strontium diiodide (SrI2) in #166 was studied in PET-OMAD-S+D3(BJ) (machine-learned potential), where its frequency of the lowest Γ-point optical mode (negative values denote imaginary frequencies) equals 71.99 cm^-1.

Within r²SCAN, Al5 As2 P1 Sb2 in #44 is found to have a frequency of the lowest Γ-point optical mode (negative values denote imaginary frequencies) of 63.64 cm^-1, an average lattice thermal conductivity at 300 K of 36.60 W m⁻¹ K⁻¹ and an average lattice thermal conductivity of the isotopically pure crystal at 300 K of 37.33 W m⁻¹ K⁻¹.

Within PET-OMat-S (machine-learned potential), Mg2Zn5STe6 in R3m is found to have a frequency of the lowest Γ-point optical mode (negative values denote imaginary frequencies) of 20.48 cm^-1.

Ge9 Pb1 Si2 in #156 was studied in PBEsol, where its frequency of the lowest Γ-point optical mode (negative values denote imaginary frequencies) equals 25.53 cm^-1.

Within HSE06, Lu1 Os1 Si3 in #107 is found to have a frequency of the lowest Γ-point optical mode (negative values denote imaginary frequencies) of 95.85 cm^-1.

Within PBEsol, Ca2AuCuP2 in P-6m2 (-0.5% biaxial strain in the (10-10) plane) is found to have a frequency of the lowest Γ-point optical mode (negative values denote imaginary frequencies) of 66.50 cm^-1.

Within r²SCAN, 4H-carborundum in #186 (at 10 GPa) is found to have a frequency of the lowest Γ-point optical mode (negative values denote imaginary frequencies) of 200.6 cm^-1, an average lattice thermal conductivity at 300 K of 542.8 W m⁻¹ K⁻¹, a κ_lat ⊥ c at 300 K of 580.4 W m⁻¹ K⁻¹, a lattice thermal conductivity in the c direction at 300 K of 467.6 W m⁻¹ K⁻¹ and an average lattice thermal conductivity of the isotopically pure crystal at 300 K of 627.6 W m⁻¹ K⁻¹. Experimentally, SiC (4H, P63mc) has a thermal conductivity of 4.8 W/(cm K) (single crystal, 5e+15 carriers per cm³, in the basal plane, 298 K, n-type, steady-state temperature difference). Experimentally, SiC (4H, P63mc) at ambient pressure has a thermal conductivity of 4.9 W/(cm K) (298 K, high purity) and a thermal conductivity of 324 W/(m K) (single crystal, along c, 300 K, semi-insulating).

Within N12, Ag1 Cs1 O2 in #47 is found to have a frequency of the lowest Γ-point optical mode (negative values denote imaginary frequencies) of -28.08 cm^-1.

trilead tetraoxide (Pb3O4) in #55 (+1.5% biaxial strain in the (100) plane) was studied in r²SCAN, where its frequency of the lowest Γ-point optical mode (negative values denote imaginary frequencies) equals 30.82 cm^-1, its mean clamped-ion dielectric constant equals 5.878 and its orientationally averaged refractive index in the long-wavelength limit equals 2.425. Experiment gives unstrained Pb3O4 (minium) a refractive index of 2.42 (at 589 nm, single value).

Within PET-MAD-S 1.6 (machine-learned potential), Fe2GaV in Fm-3m (-2.25% biaxial strain in the (001) plane) is found to have a frequency of the lowest Γ-point optical mode (negative values denote imaginary frequencies) of 232.3 cm^-1.

Within r2SCAN+D3(BJ), trigonal elemental selenium in #152 (at 6 GPa) is found to have a frequency of the lowest Γ-point optical mode (negative values denote imaginary frequencies) of 147.3 cm^-1.

Within PBEsol, As4 Ga5 P1 in #44 is found to have a frequency of the lowest Γ-point optical mode (negative values denote imaginary frequencies) of 59.32 cm^-1, an average lattice thermal conductivity at 300 K of 27.58 W m⁻¹ K⁻¹ and an average lattice thermal conductivity of the isotopically pure crystal at 300 K of 27.98 W m⁻¹ K⁻¹. When GaP0.2As0.8 (alloy, F-43m) is measured, the thermal conductivity is 0.2 W/(cm K) (polycrystal, 273 K, Te-, Se- or Si-doped, n = 2-4e18 cm-3).

N4 Si1 Sn1 Zn2 in #82 was studied in PBEsol, where its frequency of the lowest Γ-point optical mode (negative values denote imaginary frequencies) equals 156.7 cm^-1, its mean clamped-ion dielectric constant equals 6.315 and its orientationally averaged refractive index in the long-wavelength limit equals 2.513.

NiAs-type SnCu (+2% biaxial strain in the (0001) plane) was studied in PBEsol, where its frequency of the lowest Γ-point optical mode (negative values denote imaginary frequencies) equals 106.5 cm^-1.